DFT results

With r2SCAN+U, we obtain for CrOsO4 (space group No. 65) an abs(m_spin) on Cr (SOC) of 2.36 μ_B and an abs(m_spin) on Os (SOC) of 0.28 μ_B.